Simulation summary

formula & symmetry & case & functional & remark & effective mass of electrons [m₀] & experimental value \\
\hline
Ga$_{2}$Al$_{4}$P$_{5}$As & Cm & (001)-plane biaxial strain: +2% & mBJ & - & 0.42 & - \\
Cs$_{2}$ScCl$_{5}$ & P4/mmm & - & GGA-PBEsol & doubtful & 2.50 & - \\
PbIn$_{2}$O$_{4}$ & Fd$\bar{3}$m & - & DFT-LDA & - & 1.20 & - \\
LiLa$_{2}$FeO$_{6}$ & R$\bar{3}$ & uniaxially strained by -0.75% along [0001] & HSE & not the ground state & 1.58 & - \\
C5H8F4N2O & C2/c & +1.5% biaxial strain in the (001) plane & r2SCAN+D3(BJ) & doubtful & 2.65 & - \\
Cs2K3AuO2Te & P-4m2 & - & DFT-LDA & - & 1.03 & - \\
KClF$_{6}$ & R$\bar{3}$m & - & BLYP+D3 & doubtful & 1.50 & - \\
Rb2PdS2 & Cmc21 & - & vdW-DF-C09 & - & 0.81 & - \\
Zn2Si2PSb2As & P1 & P1 order with 50% unlike pairs & r²SCAN & - & 0.15 & - \\
N-niobia & - & (001) plane strained biaxially by +2%, remaining dimensions unchanged & r²SCAN & - & 0.81 & unstrained Nb2O5 (phase not stated): electron mass = 3 m_e (density-of-states) \\
Sr$_{2}$CaIn$_{2}$As$_{4}$ & C2/m & - & r²SCAN & - & 0.26 & - \\
ordered Mg$_{0.125}$Zn$_{0.875}$O & Cm & - & r²SCAN & - & 0.22 & - \\
Sr2ZrTiN4 & P4mm & - & HSE & doubtful & 0.35 & - \\
MnGe$_{2}$O$_{5}$ & P$\bar{1}$ & in the HgGe$_{2}$O$_{5}$ lattice & r²SCAN & - & 0.28 & - \\
Fr3CsBrCl3 & Amm2 & - & GGA-PBEsol & - & 0.35 & - \\
ordered Ga$_{0.6}$Al$_{0.4}$As & I$\bar{4}$m2 & uniaxially strained by +3% along [100] & r²SCAN & - & 0.09 & - \\
HgMg$_{4}$Se$_{2}$Te$_{3}$ & R3m & uniaxially strained by +0.8% along [11$\bar{2}$0] & r²SCAN & - & 0.15 & - \\
C$_{28}$H$_{10}$F$_{8}$Se$_{4}$ & P2$_{1}$/c & - & r2SCAN+D3(BJ) & doubtful & 4.24 & - \\
C20H10F8O4 & P-1 & - & r2SCAN+D3(BJ) & - & 4.13 & - \\
C$_{14}$H$_{6}$Br$_{2}$O$_{2}$ & P$\bar{1}$ & pressurized to 8 GPa & r2SCAN+D3(BJ) & doubtful & 1.49 & - \\
Zn$_{2}$HfSiO$_{6}$ & R3 & - & r²SCAN & - & 0.36 & - \\
C5FeSe5 & C2/c & - & r2SCAN+rVV10 & - & 3.15 & - \\
RhC$_{6}$N$_{6}$H$_{3}$ & P$\bar{3}$1m & (0001)-plane biaxial strain: +2.4% & rVV10 & doubtful: it relaxed to a cell whose proportions differ from the given one's by over 8% & 2.10 & - \\
Li$_{7}$NbO$_{6}$ & R3 & - & GGA-PBEsol & - & 2.47 & - \\
SbAs$_{3}$Te$_{6}$ & P2$_{1}$/m & (001) plane strained biaxially by +3.6%, remaining dimensions unchanged & GGA-PBEsol & doubtful: it relaxed to a cell whose proportions differ from the given one's by over 8% & 0.12 & - \\
Zn$_{2}$Si$_{2}$P$_{3}$Sb & C2 & in the Zn$_{2}$Si$_{2}$As$_{3}$Sb lattice & mTASK & doubtful & 0.28 & - \\
Cd$_{6}$TiO$_{8}$ & Fm$\bar{3}$m & pressurized to 4 GPa & GLLB-SC & doubtful: the differences between the cells may be largely numerical noise or rounding & 0.26 & - \\
NaLiNb$_{2}$S$_{4}$ & P$\bar{3}$m1 & - & r²SCAN & - & 0.61 & - \\
C$_{6}$H$_{5}$FN$_{2}$ & P$\bar{1}$ & pressurized to 4.5 GPa & rVV10 & doubtful: this method may have relaxed the cell to another structure than the given one & 4.82 & - \\
PbB$_{2}$SnO$_{6}$ & R$\bar{3}$ & - & DFT-LDA & - & 0.51 & - \\
C$_{4}$H$_{4}$N$_{8}$O$_{2}$ & P2$_{1}$/c & uniaxially strained by -2.4% along [001] & HISS & - & 4.21 & - \\
KBa$_{2}$O$_{6}$Br & R$\bar{3}$ & - & WC & - & 0.64 & - \\